DFT-LDA run on orthorhombic Al3Ga4P2As5 (space group Imm2, orthorhombic) finished: m_e* = 0.10 m₀
DFT-LDA run on hexagonal TlIn2RbSe4 (space group P-6m2, hexagonal) (remark: doubtful: the result may owe much to the strain of another method's geometry) finished: m_e* = 0.10 m₀